Simulation summary

At the r²SCAN level, HfRh$_6$Ga$_5$ [Cmmm] shows a resistivity times mean free path along worst axis of 34.1 ×10⁻¹⁶ Ω m².
At the r²SCAN shifted to the HSE06 gap level, BaGaSiH [P3m1] shows a refractive index at 589 nm (across c) of 4.61 and a refractive index at 589 nm (along c) of 3.76.
At the r²SCAN level, Ca$_2$Pt$_6$B [Fm$\bar{3}$m] shows a states at Fermi level with spin-orbit coupling of 0.45 per eV per atom and a cohesive energy with spin-orbit coupling of 5.34 eV/atom.
At the r²SCAN level, Ba4BiScTi4O15 [No. 65] shows a field gradient Vzz (Bi) of -4.39 ×10²¹ V/m², a field gradient's asymmetry (Bi) of 0.22, a quadrupole coupling size (Bi) of 44.8 MHz, a highest NQR line (Bi) of 7.44 MHz, a field gradient Vzz (Sc) of -5.13 ×10²¹ V/m² and a field gradient's asymmetry (Sc) of 0.46.
According to r²SCAN+U+rVV10, SnV$_3$Cl$_8$ [R$\bar{3}$m] has a magnetic moment of 0.00 μB per atom.
According to r²SCAN, CeSi$_5$ [Immm] has an electrons per atom (filled shells, Ce 5d) of 2.6, a band centre from the Fermi level (filled shells, Ce 5d) of -3.18 eV, an electrons per atom (filled shells, Ce 4f) of 1.1, a band centre from the Fermi level (filled shells, Ce 4f) of -0.61 eV, an electrons per atom (filled shells, Si 3p) of 2.6 and a band centre from the Fermi level (filled shells, Si 3p) of -3.92 eV.
At the r²SCAN+rVV10 level, Y$_4$ZnSe$_2$ [C2/m] shows a nearest neighbours (Y–Se) of 2.85 Å and a nearest neighbours (Y–Zn) of 2.86 Å.
At the r²SCAN level, TiAg3Au12 [P4/mmm] shows a mean Bader charge (Ti) of 1.56 e, a mean Bader charge (Ag) of 0.29 e and a mean Bader charge (Au) of -0.20 e.
At the r²SCAN level, Hf$_2$Ni$_2$Ir [P4/mbm] shows a formation energy of -0.64 eV per atom.
According to r²SCAN, La$_2$Sn$_3$ [P4/mbm] has a plasma frequency of 2.91 eV, a rms Fermi velocity of 4.46 ×10⁵ m/s, a resistivity times mean free path of 29.0 ×10⁻¹⁶ Ω m², a lowest plasma frequency of 2.57 eV, a highest plasma frequency of 3.06 eV and a resistivity times mean free path along best axis of 28.9 ×10⁻¹⁶ Ω m².
According to r²SCAN+U shifted to the HSE06 gap, PbCd$_2$Ni$_6$Te$_3$O$_{18}$ [P6$_3$/m] has an onset of direct absorption at 1 per μm of 3.86 eV, a computed onset above band gap of 0.34 eV, an onset of direct absorption at 10 per μm of 4.55 eV, a direct absorption at 589 nm of 0.00 per μm and an efficiency of an ideal solar cell 0.5 μm thick by direct absorption of 0.3 %.
According to r²SCAN, LiBaGdO$_3$ [Cmcm] has a volume of 15.1 Å³ per atom.
According to r²SCAN, Zr4Ti [Ibam] has a field gradient Vzz (Ti) of 4.15 ×10²¹ V/m², a field gradient's asymmetry (Ti) of 0.27, a quadrupole coupling size (Ti) of 24.8 MHz and a highest NQR line (Ti) of 5.27 MHz.
According to r²SCAN+rVV10, C18H12F4I2N2 [P-1] has an elastic constant (C44) of 13.6 GPa, an elastic constant (C55) of 11.2 GPa, an elastic constant (C66) of 25.3 GPa, an elastic constant (C14) of 10.5 GPa, an elastic constant (C15) of -9.3 GPa and an elastic constant (C16) of -15.7 GPa.
At the r²SCAN level, Ca5In4Ga [P4/mmm] shows a resistivity times mean free path along worst axis of 14.8 ×10⁻¹⁶ Ω m².
At the r²SCAN level, LaAu$_6$Al$_3$ [P1] shows a reflectance (450 nm) of 55 %, a reflectance (550 nm) of 59 %, a reflectance (633 nm) of 63 % and a reflectance (650 nm) of 64 %.
According to r²SCAN, spinel NiRh$_2$S$_4$ has a plasma frequency of 2.12 eV, a rms Fermi velocity of 2.41 ×10⁵ m/s and a resistivity times mean free path of 29.3 ×10⁻¹⁶ Ω m².
At the r²SCAN+rVV10 level, Ho$_5$Bi$_3$ [Pnma] shows a net moment without 4f moments of 0.19 μB per formula unit, a magnetisation without 4f moments of 0.010 T and a spin polarisation at Fermi level percent without 4f moments of 7.
At the r²SCAN level, KHfF$_5$ [Immm] shows a hole mass (along c) of 19 m_e and a hole mass (along b) of 23 m_e.
At the r²SCAN+U level, NaAlVCl$_6$ [P$\bar{3}$1c] shows a volume of 22.8 Å³ per atom.
At the r²SCAN level, HfCrSi [Pnma] shows a mean Bader charge (Hf) of 1.41 e, a mean Bader charge (Cr) of 0.28 e and a mean Bader charge (Si) of -1.68 e.
At the HSE level, RbNaCd$_3$O$_4$ [Cm] shows a computed least direct gap of 1.78 eV and a computed band gap with spin-orbit coupling of 1.78 eV.
According to r²SCAN, Hf$_4$V$_3$Mn$_5$ [Amm2] has a states at Fermi level with spin-orbit coupling of 0.56 per eV per atom and a cohesive energy with spin-orbit coupling of 4.69 eV/atom.
According to r²SCAN+U+rVV10 shifted to the HSE06 gap, NH$_4$V$_3$O$_7$ [P$\bar{1}$] has a computed onset above band gap of 0.05 eV, an onset of direct absorption at 10 per μm of 2.61 eV, a direct absorption at 589 nm of 0.00 per μm and an efficiency of an ideal solar cell 0.5 μm thick by direct absorption of 16.9 %.